baddeleyite-type hafnium(IV) oxide, phosphorus substituting for hafnium (P(Hf)), net spin 0 μB at charge +1 and 1 μB at charge 0, in a metastable form at charge 0 by HSE06 hybrid DFT (remark: one charge is never the lowest (negative U); the host also self-traps holes; such energies were too low in their lab check) => photon energy of vertical emission on hole capture at charge 0, if radiative 3.88 eV
4H-SiC (P63mc), B on Si's site, on the hexagonal site of Si, net spin 1 μB at charge 0 and 0 μB at charge -1 by r2SCAN meta-GGA (remark: such energies were too low in their lab check) => classical (Franck-Condon) emission energy for radiative electron capture at charge 0 1.60 eV, vertical optical ionization energy, hole to the valence band, initial charge state 0 1.01 eV
diamond cubic Si (Fd-3m), Ni on Si's site, net spin 1 μB at charge +1 and 0 μB at charge 0 by HISS (remark: the spin is unsure; a lower electronic state was found; such values missed their lab check) => classical (Franck-Condon) emission energy for radiative electron capture at charge +1 0.99 eV, vertical electron photoionization energy of the defect in charge state 0 1.38 eV, vertical optical ionization energy, hole to the valence band, initial charge state +1 0.43 eV
β-trisilicon tetranitride (P6₃/m), silicon–vacancy defect pair (Si(N)–V(N)), on the N site with 3 Si neighbours at a mean 1.73 Å and the N site with 3 Si neighbours at a mean 1.74 Å, net spin 1 μB at charge +1 and 0 μB at charge 0, in a metastable form at charge 0 by r2SCAN meta-GGA (remark: such energies were too low in their lab check) => classical (Franck-Condon) emission energy for radiative electron capture at charge +1 2.61 eV, vertical electron photoionization energy of the defect in charge state 0 4.41 eV, photon energy of vertical emission on hole capture at charge 0, if radiative 0.58 eV, vertical optical ionization energy, hole to the valence band, initial charge state +1 2.38 eV
alpha-quartz silicon(IV) oxide (P3₂21), arsenic substituting for oxygen (As(O)), net spin 1 μB at charge 0 and 0 μB at charge -1 by HSE06 hybrid DFT (remark: a lower state was found; such energies were too low in their lab check) => classical (Franck-Condon) emission energy for radiative electron capture at charge 0 1.70 eV, vertical electron photoionization energy of the defect in charge state -1 3.65 eV, photon energy of vertical emission on hole capture at charge -1, if radiative 4.18 eV, vertical optical ionization energy, hole to the valence band, initial charge state 0 6.12 eV
monoclinic zirconium(IV) oxide (P2₁/c), chromium substituting for zirconium (Cr(Zr)), net spin 0 μB at charge +2 and 1 μB at charge +1 by DD-r2SCAN (remark: the same atoms are lower as another defect; the spin is unsure; a lower electronic state was found; such values missed their lab check) => classical (Franck-Condon) emission energy for radiative electron capture at charge +2 4.10 eV